Simulation summary

PBE predicts that tetragonal Cs2HgO2 in I4/mmm, tetragonal (remark: doubtful) has a me* of 0.80 m0.

WC predicts that tetragonal ordered Ga0.5Al0.5P in P-4m2, tetragonal (biaxially strained by +1% in the (001) plane) has a me* of 0.28 m0.

PBE+D3 gives 3C-carborundum (uniaxially strained by +2% along [110]) (remark: doubtful) a me* of 0.30 m0. Experimentally, unstrained SiC (3C, F-43m) has an electron mass of 0.32 m_e (conductivity).

r²SCAN+D4 gives antifluorite Rb2S in Fm-3m a me* of 0.36 m0.